- Ti5C4O [R-3m]: r2SCAN imaginary part of the interband dielectric function at 3 eV 12, imaginary part of the interband dielectric function at 5 eV 11